DFT results

rVV10 run on HfZrTiTeO₅ (P1, #1) finished: volume per atom = 17.6 Å³ per atom
GGA-PBEsol run on wurtzite BeS (P63mc), at 4 GPa finished: volume per atom = 13.6 Å³ per atom